First-principles data

compound & case & functional & remark & result \\
\hline
a-HfO2 slab with 6.7 surface OH per nm² & reaction O-H* + Hf(NMe2)4 → O-Hf(NMe2)3* + HNMe2 (Hf(NMe2)4 = tetrakis(dimethylamido)hafnium) at a full inhibitor layer of phenylphosphonic acid (bound by PhPO3H2 + OH* → PC6H5O3* + H* + H2O; 3.3 per nm²), less one molecule per cell,, slab cell with a surface area of 1.19 nm² & r2SCAN+rVV10 & one patch of a glass that a learned potential made & d_TS(H–N), reacting atoms 1.32 angstrom; d_TS(Hf–O), reacting atoms 3.33 angstrom; d_TS(O–H), reacting atoms 1.18 angstrom; d_TS(Hf–N), reacting atoms 2.12 angstrom \\
clean TiN (100) facet & reaction Ru(EtCp)2 → C14H17Ru* + H* (by C-H scission, on the surface's metal atoms; Ru(EtCp)2 = bis(ethylcyclopentadienyl)ruthenium) at a full inhibitor layer of butanoic acid (bound by nPrCOOH → C4H7O2* + ½ H2; 5.6 per nm²), 1.78 nm² supercell, gas pressure 10 Pa & transition-state theory on r2SCAN+rVV10 & not checked against measurements; from a constrained structure, not a true saddle; with estimated vibrations & Arrhenius activation energy at 250 °C, relative to the adsorbed state 4.57 eV; log₁₀ of the Arrhenius prefactor for the surface reaction starting from the adsorbed state, in s⁻¹, at 250 °C 13.5; log10 of the forward rate constant from the adsorbed state (s⁻¹) at 250 °C -30.5; log10 of the reactive uptake coefficient at 250 °C -43.8 \\
a-SiO2 slab with 4.1 surface OH per nm² & reaction O-H* + Mn(iPr-amd)2 → O-Mn(iPr-amd)* + HiPr-amd (Mn(iPr-amd)2 = bis(N,N'-diisopropylacetamidinato)manganese) at a full inhibitor layer of (dimethylamino)trimethylsilane (bound by SiMe3(NMe2) + H* → SiC3H9* + C2H7N; 2.8 per nm²), slab cell with a surface area of 1.45 nm² & HSE06-D3(BJ)//r2SCAN+rVV10 & not checked against measurements; a higher saddle may lie on the way; one patch of a glass that a learned potential made; the slab has a lower form & apparent activation energy relative to the separated reactants 2.28 eV; activation barrier from the adsorbed state 3.21 eV \\
clean tungsten (110) surface & reaction C3H7O* + H2 → iPrOH + H* at a full inhibitor layer of isopropanol (bound by iPrOH → C3H7O* + ½ H2; 4.0 per nm²), slab cell with a surface area of 1.48 nm² & r2SCAN+rVV10 & this method missed its lab check on layers' densities and losses; a barrierless path may exist; a higher saddle may lie on the way & apparent activation energy relative to the separated reactants 0.30 eV; highest energy barrier from a minimum lying on the path itself 1.78 eV \\